When the (001) surface of orthorhombic TaNb₂Al₉ (Immm) (t_film = 11.5 Å) is calculated with r²SCAN, the surface energy is 2.14 J/m2.

When the (112̄0) surface of rhombohedral ordered HgS₀.₅Te₀.₅ (R3m) (t_film = 4.4 Å) is calculated with MACE-MPA-0 (machine-learned potential), the surface energy is 0.05 J/m2.

We ran rigid-ion Morse (force field) on the (001) surface of GeSiO4 (P21/c) (4.7 Å film) and found that its surface energy is 1.69 J/m2.

When the (100) surface of orthorhombic Cu₃Sn (Pmmn) (t_film = 4.3 Å) is calculated with MACE-MPA-0 (machine-learned potential), the surface energy is 0.75 J/m2.

When the (110) surface of monoclinic In₆Sn (C2/m) (t_film = 9.7 Å) is calculated with r²SCAN (remark: doubtful: it includes the strain energy of another functional's geometry), the surface energy is 0.33 J/m2.

We ran PET-OMat-S (machine-learned potential) on the (001) surface of orthorhombic LaCoAl₄ (Pmma) (t_film = 6.9 Å) and found that its surface energy is 0.95 J/m2.

We ran LDA on the (001) surface of monoclinic AgCuF₄ (P2₁/c) (t_film = 11.4 Å) (remark: doubtful: it includes the strain energy of another functional's geometry) and found that its surface energy is 0.30 J/m2.

When the (100) surface of orthorhombic TiGeO₄ (Cmmm) (t_film = 6.4 Å) is calculated with r²SCAN+rVV10, the surface energy is 0.79 J/m2.

When the (010) surface of orthorhombic NiGe (Pnma) (3.5 Å film) is calculated with PET-OMat-S (machine-learned potential), the surface energy is 1.09 J/m2.

We ran PW91 on the (110) surface of B2 YCu (t_film = 7.3 Å) (remark: doubtful: it includes the strain energy of another functional's geometry) and found that its surface energy is 1.30 J/m2.

We ran GGA-PBE on the (010) surface of orthorhombic ordered Hf₀.₅Ti₀.₅Si₂ (Amm2) (t_film = 3.6 Å) and found that its surface energy is 1.93 J/m2.

When the (101̄0) surface of 6H-zinc sulfide (P6₃mc) (t_film = 4.4 Å) is calculated with PET-MAD-S 1.6+D3(BJ) (machine-learned potential), the surface energy is 1.08 J/m2.